DFT results

Formula & Space group & measured & Functional & Result \\
\hline
Sc4Ni4GaSi3 & P2/m & - & DFT-r2SCAN & density 5.531 g/cm³; mean distance to the nearest neighbour 2.561 Å; lattice constant a 5.013 Å; lattice constant b 4.989 Å; lattice constant c 6.825 Å; β of the conventional cell 90.48 ° \\
yttrium nickel palladium silicide Y$_4$Ni$_3$PdSi$_2$ & Cm & - & DFT-r2SCAN & density 6.279 g/cm³; mean distance to the nearest neighbour 2.595 Å; lattice constant a 6.683 Å; lattice constant b 8.487 Å; lattice constant c 6.686 Å; β of the conventional cell 104.4 ° \\
Sr2SiO4 & Fddd & Sr2SiO4 (phase not stated): density 4.506 g/cm³ & DFT-HSE06 & density 4.171 g/cm³; mean distance to the nearest neighbour 1.883 Å; lattice constant a 6.419 Å; lattice constant b 10.23 Å; lattice constant c 12.96 Å; mean distance from Si to its 4 nearest neighbours 1.644 Å \\
strontium calcium tungsten oxide SrCaWO$_5$ & P1 & - & DFT-r2SCAN & density 5.013 g/cm³; mean distance to the nearest neighbour 1.986 Å; lattice constant a 4.411 Å; lattice constant b 5.747 Å; lattice constant c 6.145 Å; mean distance from Ca to its 5 nearest neighbours 2.359 Å \\
calcium metaniobate & C2/m & CaNb2O6 (Pbcn): density 4.72 g/cm³ & DFT-r2SCAN & density 4.301 g/cm³; mean distance to the nearest neighbour 1.915 Å; lattice constant a 9.997 Å; lattice constant b 3.816 Å; lattice constant c 7.240 Å; β of the conventional cell 115.9 ° \\
strontium hafnate & P4/mbm & SrHfO3 (perovskite): density 7.74 g/cm³ (from unit-cell volume) & DFT-PBEsol & density 7.738 g/cm³; lattice constant a 5.714 Å; lattice constant c 4.129 Å; mean distance from Hf to its 6 nearest neighbours 2.064 Å \\
ClITa$_2$Te$_8$ & P1 & - & rev-vdW-DF2 & density 6.945 g/cm³; mean distance to the nearest neighbour 2.881 Å; lattice constant a 6.697 Å; lattice constant b 7.989 Å; lattice constant c 8.010 Å; mean distance from I to its 2 nearest neighbours 3.127 Å \\
CoPd4Ni4 & I4/mmm & - & DFT-r2SCAN & density 10.37 g/cm³; mean distance to the nearest neighbour 2.550 Å; lattice constant a 7.914 Å; lattice constant c 3.678 Å; mean distance from Pd to its 12 nearest neighbours 2.640 Å \\
AgAl$_8$Ir$_2$Ni$_2$Pt$_3$ & Amm2 & - & DFT-r2SCAN & density 10.65 g/cm³; mean distance to the nearest neighbour 2.542 Å; lattice constant a 5.883 Å; lattice constant b 5.874 Å; lattice constant c 12.73 Å; mean distance from Pt to its 12 nearest neighbours 2.729 Å \\
L12 HfIr$_3$ & - & - & DFT-r2SCAN & density 20.47 g/cm³; mean distance to the nearest neighbour 2.787 Å; mean distance from Hf to its 12 nearest neighbours 2.788 Å \\
Ba3SrRh2H10 & Pmm2 & - & DFT-HSE06 & density 4.775 g/cm³; mean distance to the nearest neighbour 1.971 Å; lattice constant a 5.503 Å; lattice constant b 5.613 Å; lattice constant c 8.056 Å; mean distance from Sr to its 10 nearest neighbours 2.769 Å \\
tin cadmium mercury selenide SnCdHg$_2$Se$_4$ & I-42m & - & DFT-HSE06 & density 6.246 g/cm³; mean distance to the nearest neighbour 2.706 Å; lattice constant a 6.337 Å; lattice constant c 12.55 Å; mean distance from Hg to its 4 nearest neighbours 2.698 Å; mean distance from Cd to its 4 nearest neighbours 2.673 Å \\